| Compound | Symmetry | Case | Functional | Specific surface energy [J m-2] |
|---|---|---|---|---|
| ZnAu2F8 | P21/c | (010) surface, ending in F over AuF2 (out of AuF3), F (out of AuF3) and Zn | r2SCAN | 0.25 |
| Eu2Ge | Pnma | (001) surface plane, outermost layer Eu, subsurface Ge | r2SCAN | 0.69 |
| ScPd5S | P4/mmm | (101) surface plane, outermost layer a half-occupied layer of Pd, subsurface Pd and Pd | r2SCAN | 1.38 |
| Tl2CS3 | C2/c | (110) surface, ending in Tl over S | r2SCAN+rVV10 | 0.26 |
| Rh7Bi4S4 | C2/m | (20-1) surface plane, outermost layer a half-occupied layer of Rh, subsurface Bi | r2SCAN | 0.89 |
| Bi6SnTe10 | R-3m | (0001) surface, ending in Te over Bi, Te, Bi, Te, Te, Bi, Te and Sn | r2SCAN+rVV10 | 0.16 |
| marokite (CaMn2O4) | - | (010) surface plane, outermost layer a half-occupied layer of O, subsurface O | r2SCAN+U | 1.85 |
| Lu3SnC | Pm-3m | (111) surface, ending in half a plane of C over Lu3Sn | r2SCAN | 1.71 |
| Sr2RhIrO6 | C2/m | (310) surface plane, outermost layer Sr, subsurface O | r2SCAN | 1.13 |
| alpha-SrCN2 | Pnma | (100) surface plane, outermost layer N, subsurface Sr | r2SCAN | 0.45 |
| AgFe2Mo3O12 | P-1 | (100) surface plane, outermost layer O, subsurface O and Ag | r2SCAN+U | 0.39 |
| CaMoF6 | R-3 | (0001) surface plane, outermost layer a half-occupied layer of Ca, subsurface 3 F | r2SCAN+U | 0.45 |
| Sr6TaO8 | Fm-3m | (110) surface plane, outermost layer a half-occupied layer of Sr, subsurface 2 O | r2SCAN | 0.62 |
| ScCoGe | Pnma | (001) surface plane, outermost layer Sc, subsurface Ge | r2SCAN | 1.97 |
| CsHSO4 | P21/c | (100) surface plane, outermost layer O, subsurface H | r2SCAN | 0.11 |
| Ca3Bi2O7 | Cmc21 | (110) surface, ending in O over Ca (out of CaO) and O | r2SCAN | 0.78 |
| Ti4CrSi3 | I4/mcm | (211) surface plane, outermost layer Ti, subsurface 2 Ti | r2SCAN | 2.13 |
| AgC2N3 | Pnma | (001) surface plane, outermost layer N, subsurface CN and AgC | r2SCAN+rVV10 | 0.23 |
| RbAlF4 | P4/mbm | (100) surface plane, outermost layer F, subsurface RbAlF2 | r2SCAN | 0.52 |
| Ir3Si | I4/mcm | (110) surface plane, outermost layer a half-occupied layer of Ir, subsurface Ir | r2SCAN | 2.79 |
| Co2B2O5 | P-1 | (10-1) surface plane, outermost layer O, subsurface Co | r2SCAN+U | 0.69 |
| Ta8Fe | I4/mmm | (101) surface plane, outermost layer 3 Ta, subsurface Ta2Fe | r2SCAN | 2.85 |
| SnP2O6 | P21/c | (110) surface, ending in O over O, P, 3 O, PO, SnO, PO and P | r2SCAN+rVV10 | 0.36 |
| Sn3Se4 | R-3m | (0001) surface plane, outermost layer Se, subsurface Sn | r2SCAN+rVV10 | 0.17 |
| marcasite LiO2 | - | (001) surface plane, outermost layer LiO2, subsurface LiO2 | r2SCAN | 0.42 |
| Y2Ru2Si2C | C2/m | (20-1) surface plane, outermost layer YSi, subsurface Ru | r2SCAN | 1.33 |
| sigma-phase Ta2Al | - | (100) surface plane, outermost layer Al, subsurface 2 Ta | r2SCAN | 2.58 |
| InNb2O6 | C2/m | (201) surface plane, outermost layer O, subsurface O and InNb2O2 | r2SCAN | 0.30 |
| Pd3Pt2Ag | P4/mmm | (100) surface plane, outermost layer a half-occupied layer of Pd, subsurface Pt2Ag | r2SCAN | 1.75 |
| Pd2B | Pnnm | (100) surface, ending in half a plane of Pd over B, 2 Pd and B | r2SCAN | 1.87 |
| Mn3O5 | P-1 | (01-2) surface plane, outermost layer O, subsurface O and O | r2SCAN | 0.74 |
| Ba3Ir(CN)3 | P63/m | (10-10) surface plane, outermost layer N, subsurface Ba | r2SCAN | 0.48 |